Calculated properties

Crystal & Space group & System & Functional & Remark & Result \\
\hline
monoclinic zirconium oxide & P2$_1$/c, No. 14 & complex of a vacancy on the O sublattice and substitutional Mg on the Zr site, charge -1, spin 1/2, on the O site with 3 Zr at a mean 2.09 Å, about C1 symmetry & DFT-HSE06 & - & spin population summed over all Mg atoms 0.05 electrons; spin population summed over all O atoms 0.29 electrons; spin population summed over all Zr atoms 0.65 electrons \\
rocksalt magnesia & - & substitutional Na on the Mg site, charge 0, spin 1/2, about Cs symmetry & DD-PBE0 on HSE06 geometries & HSE06, which gave the structure, may spread the hole too far; its structure isn't quite that of the measured centre & spin population summed over all Mg atoms -0.03 electrons; spin population summed over all Na atoms 0.01 electrons; spin population summed over all O atoms 1.02 electrons \\